Simulation summary

crystal; theory; remark; thermochemical threshold at 0 K [eV]
gas-phase electron-impact dissociative ionization SnHI₂ + e⁻ → SnI₂⁺ (rearranged) + H + 2e⁻; r²SCAN-D4//ωB97X-D3(BJ); not checked against measurements; 9.94